DFT results

## (10-14) O3-LiTiS2 surface
r²SCAN results
surface energy: 0.42 J/m2